DFT results

* Ti2Co2Al (No. 127), (100)-oriented surface, film thickness 13.5 Å: DFT (LDA) D(E) averaged from about 0.2 eV below to about 0.2 eV above E_F 0.714 states/eV per atom
* L12 Pt3In (Pm-3m), (311) surface, 3.6 Å film: DFT-PBEsol D(E) averaged from about 0.2 eV below to about 0.2 eV above E_F 0.813 states/eV per atom
* DyCuSb2 (No. 129): DFT-HSE06 D(E) averaged from about 0.2 eV below to about 0.2 eV above E_F 0.795 states/eV per atom, degree of spin polarisation around E_F -72.35 %, largest on-site spin moment 4.609 μB
* Ta6W5Mo (No. 71), (010)-oriented surface, film thickness 20.4 Å: DFT-HSE06 D(E) averaged from about 0.2 eV below to about 0.2 eV above E_F 0.642 states/eV per atom
* Mo4AlS8 (I-4m2), (001) surface, 4.8 Å film: DFT (LDA) D(E) averaged from about 0.2 eV below to about 0.2 eV above E_F 0.409 states/eV per atom, largest on-site spin moment 0.000 μB
* InAu2Sb (No. 59), (100)-oriented surface, film thickness 6.5 Å: DFT-PBEsol D(E) averaged from about 0.2 eV below to about 0.2 eV above E_F 0.342 states/eV per atom
* Au5Cu2 (No. 15), (001)-oriented surface, film thickness 7.3 Å: r2SCAN+SOC (remark: doubtful: the cells may differ in a second way, such as a distortion that only some of them made, so their differences needn't come from the stated change) D(E) averaged from about 0.2 eV below to about 0.2 eV above E_F 0.313 states/eV per atom
* Hf2ZrIn3, (010) film, about 13 Å thick ({110} on the underlying tetragonal axes), with Ga for the outermost In: DFT-r2SCAN D(E) averaged from about 0.2 eV below to about 0.2 eV above E_F 0.636 states/eV per atom